Computed values

BaMgCdGa₂ [F222]
functional: PET-OMat-S (machine-learned potential)
bulk modulus B: 37 GPa

PbSn₄HgSe₆ [P2/m]
functional: PET-OMat-S (machine-learned potential)
bulk modulus B: 46 GPa

TiRh₂Al₅ [P2/m]
functional: DFT-HSE06
bulk modulus B: 150 GPa

Pd₄CdAg₂ [Immm]
functional: SevenNet-0 (machine-learned potential)
bulk modulus B: 122 GPa

SrNiPdInSi [Pma2]
functional: MACE-MPA-0 (machine-learned potential)
bulk modulus B: 74 GPa

MgNi₈ [I4/mmm]
functional: MACE-MPA-0 (machine-learned potential)
bulk modulus B: 160 GPa

Sn3PtNi12 [P4/mmm]
functional: MACE-MPA-0 (machine-learned potential)
bulk modulus B: 177 GPa

Hg₂Zn₂SSe₃ [R3m]
functional: Stillinger-Weber (force field)
bulk modulus B: 64 GPa

BaSrFe₂O₆ [P4/mmm]
functional: PET-OMat-S (machine-learned potential)
bulk modulus B: 121 GPa

HfAg8 [I4/mmm]
functional: SevenNet-0 (machine-learned potential)
bulk modulus B: 93 GPa

Fe₃Pb₂ [R3̄m]
functional: MACE-MPA-0 (machine-learned potential)
bulk modulus B: 61 GPa

Sc₄LiCu₂Zn [R3̄m]
functional: PET-MAD-S 1.6 (machine-learned potential)
bulk modulus B: 79 GPa

CoFeBi₂O₈ [Cmmm]
functional: SevenNet-l3i5 (machine-learned potential)
bulk modulus B: 132 GPa

indium(II) oxide [Immm]
functional: DFT-r2SCAN
bulk modulus B: 96 GPa

cobalt monoboride [I4₁/amd]
functional: MACE-MPA-0 (machine-learned potential)
bulk modulus B: 266 GPa

ZrTiNi₂Ge₄ [P4mm]
functional: SevenNet-l3i5 (machine-learned potential)
bulk modulus B: 126 GPa

Ba₂SnZr₃O₉ [P4/mmm]
functional: MACE-MPA-0 (machine-learned potential)
bulk modulus B: 156 GPa

RbMgAs [P4/nmm]
functional: DFT-r2SCAN
bulk modulus B: 27 GPa

Sc₄RhAg₃ [P4/mmm]
functional: PET-OMAD-S (machine-learned potential)
bulk modulus B: 96 GPa

Sr3Mn2FeO9 [P3m1]
functional: MACE-MPA-0 (machine-learned potential)
bulk modulus B: 132 GPa

CoPt₅Si₃ [I4̄m2]
functional: PET-OMat-S (machine-learned potential)
bulk modulus B: 207 GPa

niobium(IV) sulfide [P6₃/mmc], initialized in the P63/mmc phase
functional: r2SCAN+D3(BJ)
bulk modulus B: 52 GPa
experiment: NbS2 (phase not stated): bulk modulus 57 GPa

Ta₅WCr₄ [P4/mmm]
functional: MACE-MPA-0 (machine-learned potential)
bulk modulus B: 256 GPa

V₅Ru [P4/mmm]
functional: SevenNet-0 (machine-learned potential)
bulk modulus B: 201 GPa